DFT results

orthorhombic Ge1 Lu3 N1 O5 (Cmc2_1, No. 36) by PBE -> magnetic moment per atom 0.00 μB per atom
orthorhombic Cl5 Cs1 K4 (Pmmn, No. 59) by r2SCAN+rVV10 -> magnetic moment per atom 0.00 μB per atom
orthorhombic As1 Ga1 Te1 Zn1 (Pmn2_1, No. 31) by r2SCAN+rVV10 -> magnetic moment per atom 0.00 μB per atom
orthorhombic Br2 F1 W1 (Cmcm, No. 63) by r2SCAN+U+rVV10 -> magnetic moment per atom 0.00 μB per atom
rhombohedral Mn2 Ni1 O6 Te1 (R3, No. 146) by r2SCAN+U -> magnetic moment per atom 0.20 μB per atom
Gd2Os3Ir (P63/mmc) by r2SCAN -> magnetic moment per atom 2.27 μB per atom
rhombohedral In1 Ni2 O6 Ru1 (R3, No. 146) by r2SCAN+U -> magnetic moment per atom 0.10 μB per atom
tetragonal Ni1 Si3 Sr1 (I4mm, No. 107) by r2SCAN -> magnetic moment per atom 0.00 μB per atom